Simulation summary

Task: estimate the DFT-r2SCAN result for an In atom (bonded to 5 O; 3.72 Å from the defect) at an O vacancy holding two H (charge +2; as one H on metal and a hydroxyl; the missing O was bonded to 4 In; nearest metals In at 1.9 Å, In at 2.0 Å, In at 2.4 Å, In at 2.6 Å and In at 3.3 Å) in indium zinc oxide (amorphous, 2 In per 1 Zn) (remark: such values missed their lab check, which had only other elements; a learned potential made the glass; includes a lasting rearrangement of the glass).
Answer: ¹¹⁵In C_Q -170 MHz and asymmetry ηQ of the quadrupole coupling tensor 0.53

Q: What does DFT-r2SCAN give for an In atom (bonded to 6 O; 2.80 Å from the defect) at interstitial H (charge +1; as a hydroxyl; nearest metals Ga at 2.4 Å, In at 2.6 Å, In at 2.7 Å, In at 2.8 Å and In at 3.1 Å) in indium gallium oxide (amorphous, 3 In per 1 Ga) (remark: such values missed their lab check, which had only other elements; a learned potential made the glass)?
A: The ¹¹⁵In C_Q is -239 MHz and the asymmetry ηQ of the quadrupole coupling tensor is 0.45.

Task: estimate the LAK on r2SCAN geometries result for an In atom (bonded to 5 O at 2.09 to 2.20 Å) in indium zinc oxide (amorphous, 1 In per 2 Zn) (non-defective cell, melt-quench realization 3) (remark: such values missed their lab check, which had only other elements; a learned potential made the glass).
Answer: ¹¹⁵In C_Q 268 MHz

Q: What does LAK on r2SCAN geometries give for an In atom (bonded to 6 O; 2.68 Å from the defect) at interstitial H (charge +1; as a hydroxyl; nearest metals In at 2.6 Å, In at 2.6 Å, In at 2.6 Å, In at 2.7 Å and In at 2.8 Å) in In2O3 in the amorphous phase (remark: such values missed their lab check, which had only other elements; a learned potential made the glass)?
A: The ¹¹⁵In C_Q is -253 MHz.

Task: estimate the HSE06 on r2SCAN geometries result for an In atom (bonded to 5 O; 2.78 Å from the defect) at an O vacancy (charge +2; the missing O was bonded to 4 In; nearest metals In at 2.6 Å, In at 2.7 Å, In at 2.7 Å, In at 2.8 Å and Zn at 3.4 Å) in indium zinc oxide (amorphous, 1 In per 1 Zn) (remark: such values missed their lab check, which had only other elements; a learned potential made the glass; includes a lasting rearrangement of the glass; the sign means little, as η is near 1).
Answer: ¹¹⁵In C_Q -171 MHz

Task: estimate the LAK on r2SCAN geometries result for an In atom (bonded to 5 O; to 6 O without the defect; 2.68 Å from the defect) at an O vacancy (charge +2; the missing O was bonded to 2 In and 2 Zn; nearest metals Zn at 2.2 Å, In at 2.5 Å, Zn at 2.6 Å, In at 2.7 Å and Zn at 3.6 Å) in amorphous phase of In-Ga-Zn-O with 3:1:1 cation stoichiometry (remark: such values missed their lab check, which had only other elements; a learned potential made the glass).
Answer: ¹¹⁵In C_Q 172 MHz

Task: estimate the HSE06 on r2SCAN geometries result for an In atom (bonded to 5 O and 1 H; to 5 O without the defect; 2.18 Å from the defect) at an O vacancy holding two H (charge 0; as two H on metals; the missing O was bonded to 3 In; nearest metals In at 2.0 Å, In at 2.1 Å, In at 2.2 Å, In at 3.3 Å and Zn at 3.3 Å) in indium zinc oxide (amorphous, 5 In per 1 Zn) (remark: such values missed their lab check, which had only other elements; a learned potential made the glass).
Answer: ¹¹⁵In C_Q 308 MHz

Task: estimate the LAK on r2SCAN geometries result for an In atom (bonded to 4 O and 1 H; to 5 O without the defect; 1.88 Å from the defect) at an O vacancy holding one H (charge -1; as H on metal; the missing O was bonded to 3 In and 1 Zn; nearest metals Zn at 1.7 Å, In at 1.9 Å, In at 2.7 Å, Zn at 3.1 Å and In at 3.2 Å) in amorphous In-Ga-Zn oxide (In:Ga:Zn = 5:1:6) (remark: such values missed their lab check, which had only other elements; a learned potential made the glass; metals trap two of the electrons, and in HSE06 such forms are almost never as stable as charge +1).
Answer: ¹¹⁵In C_Q 221 MHz

Q: What does LAK on r2SCAN geometries give for an In atom (bonded to 5 O; 2.67 Å from the defect) at interstitial H (charge +1; as a hydroxyl; nearest metals Zn at 2.4 Å, Zn at 2.4 Å, Zn at 2.5 Å, Zn at 2.6 Å and Zn at 2.7 Å) in indium zinc oxide (amorphous, 1 In per 5 Zn) (remark: such values missed their lab check, which had only other elements; a learned potential made the glass; includes a lasting rearrangement of the glass)?
A: The ¹¹⁵In C_Q is 186 MHz.

Q: What does HSE06 on r2SCAN geometries give for an In atom (bonded to 6 O; 3.58 Å from the defect) at an O vacancy (charge +2; the missing O was bonded to 1 In, 2 Ga and 1 Zn; nearest metals Zn at 2.4 Å, Ga at 2.5 Å, In at 2.8 Å, Ga at 2.9 Å and Ga at 3.5 Å) in amorphous phase of In-Ga-Zn-O with 3:2:1 cation stoichiometry (remark: such values missed their lab check, which had only other elements; a learned potential made the glass)?
A: The ¹¹⁵In C_Q is 212 MHz.

Task: estimate the DFT-r2SCAN result for an In atom (neighbours O at 2.12, 2.12, 2.17, 2.18 and 2.44 Å; H at 1.93 Å; nearest metal Ga at 3.06 Å; 1.93 Å from the defect) at interstitial H (charge -1; as H on metal; nearest metals In at 1.9 Å, In at 1.9 Å, Ga at 2.3 Å, In at 3.2 Å and Ga at 3.3 Å) in amorphous In-Ga oxide (In:Ga = 2:1) (remark: such values missed their lab check, which had only other elements; a learned potential made the glass; usually not the lowest form at this charge).
Answer: ¹¹⁵In C_Q 207 MHz and asymmetry ηQ of the quadrupole coupling tensor 0.73

Task: estimate the HSE06 on r2SCAN geometries result for an In atom (bonded to 5 O and 1 H; to 6 O without the defect; 2.22 Å from the defect) at an O vacancy holding two H (charge +2; as one H on metal and a hydroxyl; the missing O was bonded to 2 In and 1 Ga; nearest metals Ga at 1.8 Å, In at 2.3 Å, In at 2.9 Å, In at 3.7 Å and Ga at 3.7 Å) in indium gallium oxide (amorphous, 1 In per 1 Ga) (remark: such values missed their lab check, which had only other elements; a learned potential made the glass).
Answer: ¹¹⁵In C_Q -314 MHz